Computed values

## trirutile-type MgBi₂O₆(100) surface, 7.3 Å slab
PBEsol results
surface energy per unit area: 1.03 J m-2

## HfZr2N3 (P-3m1), (10-10) surface, 8.3 Å film
PBE results
remark: doubtful: it includes the strain energy of another functional's geometry
surface energy per unit area: 2.61 J m-2

## ZrGeO₄(001) surface (No. 88), 10.5 Å slab
PBEsol results
surface energy per unit area: 1.08 J m-2

## ordered NiGe₀.₅Si₀.₅(110) surface (No. 25), 6.9 Å slab
SevenNet-l3i5 (machine-learned potential) results
surface energy per unit area: 0.65 J m-2

## NaInF₄(112̄0) surface (No. 166), 3.9 Å slab
SevenNet-0 (machine-learned potential) results
surface energy per unit area: 0.21 J m-2

## SrPd2As2 (I4/mmm), (100) surface, 6.7 Å film
PBE results
surface energy per unit area: 0.75 J m-2

## ordered Mg₀.₇₅Zn₀.₂₅O(010) surface (No. 12), 6.0 Å slab
PBEsol results
surface energy per unit area: 2.06 J m-2

## matlockite-type SrFBr (P4/nmm), (100) surface, 6.3 Å film
rVV10 results
remark: doubtful: it includes the strain energy of another functional's geometry
surface energy per unit area: 0.67 J m-2

## wurtzite GaP (P63mc), (11-20) surface, 7.8 Å film
PET-MAD-S 1.6 (machine-learned potential) results
surface energy per unit area: 0.79 J m-2
measured: GaP (F-43m): surface energy 2.6 J/m² (single crystal, (100) face, indentation bend fracture)

## Mg₃P₂(112̄0) surface (No. 164), 6.2 Å slab
PBEsol results
surface energy per unit area: 0.99 J m-2

## In4GaAlN6 (Cm), (010) surface, 5.1 Å film
PBEsol results
surface energy per unit area: 1.66 J m-2

## hcp Cu(101̄1) surface, 5.9 Å slab
PET-OMat-S (machine-learned potential) results
surface energy per unit area: 1.53 J m-2
measured: Cu (Fm-3m): mean surface energy 1.725 J/m² (crystal-vapour)